SevenNet-0 (machine-learned potential) predicts that Cu$_2$CdPbSTe$_3$ (Cm) (constrained to the Cu$_2$CdGeSTe$_3$ lattice) has a lowest optical phonon at the zone centre (negative if imaginary) of 19.32 cm⁻¹.
DFT (r2SCAN) gives Fe7Al2 (P-3m1) a volume of 12.0 Å³/atom.
HISS predicts that CsCl$_3$ (R$\bar{3}$m) has a bulk modulus of 10 GPa.
MACE-MPA-0 (machine-learned potential) predicts that TaV$_2$N$_3$ (P6$_3$mc) (remark: doubtful: it relaxed to a cell whose proportions differ from the given one's by over 8%) has a lowest optical phonon at the zone centre (negative if imaginary) of 25.77 cm⁻¹.
hybrid DFT (HSE06) gives RuCuAl$_2$ (Cmme) (remark: doubtful: it includes the strain energy of another functional's geometry) a formation energy of -0.60 eV/atom.
DFT-PBEsol predicts that Li$_2$YO$_6$I (R$\bar{3}$) (remark: without LO-TO splitting) has a highest zone-center phonon of 742 cm-1.
DFT (r2SCAN) predicts that Be$_2$CdSSe$_2$ (Cmc2$_1$) (remark: without LO-TO splitting) has a highest zone-center phonon of 525 cm-1.
rVV10 gives TiSeTe (C2/m) a lowest optical phonon at the zone centre (negative if imaginary) of 75.65 cm⁻¹.
r2SCAN0 gives FrGaO$_2$ (I$\bar{4}$2d) a calculated band gap of 5.89 eV.
PET-OMAD-S (machine-learned potential) gives ScInSe3 (P21/m) (remark: without LO-TO splitting) a highest zone-center phonon of 280 cm-1.
hybrid DFT (HSE06) predicts that ordered Zr$_4$Al$_{0.5}$Ga$_{0.5}$ (P4/m) has an elastic constant C33 of 126.6 GPa, an elastic constant C44 of 57.85 GPa, a Poisson's ratio (Hill average) of 0.300, a longitudinal speed of sound in a polycrystal of 4.918 km/s, a transverse speed of sound in a polycrystal of 2.628 km/s and an elastic Debye temperature of 314.0 K.
GW (G0W0 from r2SCAN) predicts that Li2YBiTe4 (P2/m) has a calculated band gap of 1.98 eV.
r2SCAN+D3(BJ)-ATM predicts that La2Ti2O7 (C2/m) (remark: without LO-TO splitting) has a highest zone-center phonon of 849 cm-1.
TASK predicts that AlBP$_2$ (R3m) has a calculated smallest direct gap of 2.230 eV.
PET-OMat-S (machine-learned potential) predicts that In5As2Sb3 (Imm2) (-4.5% biaxial strain in the (001) plane, other dimensions held) has an energy relative to the unstrained cell of 42.65 meV/atom and a mean in-plane stress, positive in tension of -5.035 GPa.
DFT-PBEsol gives AuAsTe$_4$ (C2/m) (pressure: 3 GPa) a volume of 25.1 Å³/atom.